Formula	Case	Functional	Remark	Result
the gas-phase reaction Mo(OH)6 → Mo(OH)5 + OH	-	a collision-limit estimate on CCSD(T)//PBE0-D3(BJ)	not checked against measurements	log10 of an upper bound on the high-pressure rate constant in s⁻¹ at 200 °C -4.3; log10 of an upper bound on the high-pressure rate constant in s⁻¹ at 300 °C -0.2; log10 of an upper bound on the high-pressure rate constant in s⁻¹ at 400 °C 2.7
the gas-phase reaction SiMe2(NH2)2 → SiMe2(NH2) + NH2	-	a collision-limit estimate on r2SCAN-D4//PBE0-D3(BJ)	not checked against measurements	log10 of an upper bound on the high-pressure rate constant in s⁻¹ at 200 °C -28.6; log10 of an upper bound on the high-pressure rate constant in s⁻¹ at 300 °C -20.4; log10 of an upper bound on the high-pressure rate constant in s⁻¹ at 400 °C -14.6
gas-phase reaction SeH(NEt2) → SeH + NEt2	-	a collision-limit estimate on ωB97M-V//PBE0-D3(BJ)	not checked against measurements	log10 of an upper bound on the high-pressure rate constant in s⁻¹ at 200 °C -3.0; log10 of an upper bound on the high-pressure rate constant in s⁻¹ at 300 °C 0.7; log10 of an upper bound on the high-pressure rate constant in s⁻¹ at 400 °C 3.2
gas-phase reaction TaCl4(NEtMe) → TaCl4 + NEtMe	-	a collision-limit estimate on r2SCAN-D4//PBE0-D3(BJ)	not checked against measurements	log10 of an upper bound on the high-pressure rate constant in s⁻¹ at 200 °C -12.8; log10 of an upper bound on the high-pressure rate constant in s⁻¹ at 300 °C -7.2; log10 of an upper bound on the high-pressure rate constant in s⁻¹ at 400 °C -3.3
gas-phase reaction [Y(OEt)3]2 → 2 Y(OEt)3	-	a collision-limit estimate on PBE0-D3(BJ)	not checked against measurements	log10 of an upper bound on the high-pressure rate constant in s⁻¹ at 200 °C -5.9; log10 of an upper bound on the high-pressure rate constant in s⁻¹ at 300 °C -0.8; log10 of an upper bound on the high-pressure rate constant in s⁻¹ at 400 °C 2.8
the gas-phase reaction AuCl(PH3) → AuCl + PH3	-	a collision-limit estimate on CCSD(T)//PBE0-D3(BJ)	not checked against measurements	log10 of an upper bound on the high-pressure rate constant in s⁻¹ at 200 °C -7.9; log10 of an upper bound on the high-pressure rate constant in s⁻¹ at 300 °C -3.5; log10 of an upper bound on the high-pressure rate constant in s⁻¹ at 400 °C -0.4
gas-phase reaction ZrCl(OH)3 → Zr(OH)3 + Cl	-	a collision-limit estimate on r2SCAN-D4//PBE0-D3(BJ)	not checked against measurements	log10 of an upper bound on the high-pressure rate constant in s⁻¹ at 200 °C -38.8; log10 of an upper bound on the high-pressure rate constant in s⁻¹ at 300 °C -29.3; log10 of an upper bound on the high-pressure rate constant in s⁻¹ at 400 °C -22.6
gas-phase reaction Al(NCO)3 → Al(NCO)2 + NCO	-	a collision-limit estimate on PBE0-D3(BJ)	not checked against measurements	log10 of an upper bound on the high-pressure rate constant in s⁻¹ at 200 °C -36.4; log10 of an upper bound on the high-pressure rate constant in s⁻¹ at 300 °C -26.7; log10 of an upper bound on the high-pressure rate constant in s⁻¹ at 400 °C -19.9
gas-phase reaction NbF4I → NbF4 + I	-	a collision-limit estimate on ωB97M-V//PBE0-D3(BJ)	not checked against measurements	log10 of an upper bound on the high-pressure rate constant in s⁻¹ at 200 °C -3.6; log10 of an upper bound on the high-pressure rate constant in s⁻¹ at 300 °C 0.0; log10 of an upper bound on the high-pressure rate constant in s⁻¹ at 400 °C 2.5
gas-phase reaction SnMeCl3 → SnCl3 + Me	-	a collision-limit estimate on CCSD(T)//PBE0-D3(BJ)	not checked against measurements	log10 of an upper bound on the high-pressure rate constant in s⁻¹ at 200 °C -13.6; log10 of an upper bound on the high-pressure rate constant in s⁻¹ at 300 °C -8.1; log10 of an upper bound on the high-pressure rate constant in s⁻¹ at 400 °C -4.1
gas-phase reaction TeCl(NH2) → TeCl + NH2	-	a collision-limit estimate on ωB97M(2)//PBE0-D3(BJ)	not checked against measurements; spin-orbit coupling is treated only roughly	log10 of an upper bound on the high-pressure rate constant in s⁻¹ at 200 °C -9.1; log10 of an upper bound on the high-pressure rate constant in s⁻¹ at 300 °C -4.5; log10 of an upper bound on the high-pressure rate constant in s⁻¹ at 400 °C -1.3
the gas-phase reaction GaCl2(NHMe) → GaCl2 + NHMe	-	a collision-limit estimate on CCSD(T)//PBE0-D3(BJ)	not checked against measurements	log10 of an upper bound on the high-pressure rate constant in s⁻¹ at 200 °C -19.0; log10 of an upper bound on the high-pressure rate constant in s⁻¹ at 300 °C -12.4; log10 of an upper bound on the high-pressure rate constant in s⁻¹ at 400 °C -7.7
gas-phase reaction MoCl4(NCMe)2 → MoCl4(NCMe) + MeCN	NCMe: acetonitrile	a collision-limit estimate on PBE0-D3(BJ)	not checked against measurements	log10 of an upper bound on the high-pressure rate constant in s⁻¹ at 200 °C 11.7; log10 of an upper bound on the high-pressure rate constant in s⁻¹ at 300 °C 12.8
the gas-phase reaction BF3(OH2) → BF3 + H2O	-	a collision-limit estimate on ωB97M(2)//PBE0-D3(BJ)	not checked against measurements; at the collision or kT/h limit	log10 of an upper bound on the high-pressure rate constant in s⁻¹ at 200 °C 13.0
gas-phase reaction BMe(OMe)2 → BMe(OMe) + OMe	-	a collision-limit estimate on r2SCAN-D4//PBE0-D3(BJ)	not checked against measurements	log10 of an upper bound on the high-pressure rate constant in s⁻¹ at 200 °C -38.4; log10 of an upper bound on the high-pressure rate constant in s⁻¹ at 300 °C -28.3; log10 of an upper bound on the high-pressure rate constant in s⁻¹ at 400 °C -21.3
the gas-phase reaction SiH2(thf) → SiH2 + THF	thf: tetrahydrofuran	a collision-limit estimate on PBE0-D3(BJ)	not checked against measurements	log10 of an upper bound on the high-pressure rate constant in s⁻¹ at 200 °C 6.6; log10 of an upper bound on the high-pressure rate constant in s⁻¹ at 300 °C 8.5; log10 of an upper bound on the high-pressure rate constant in s⁻¹ at 400 °C 9.8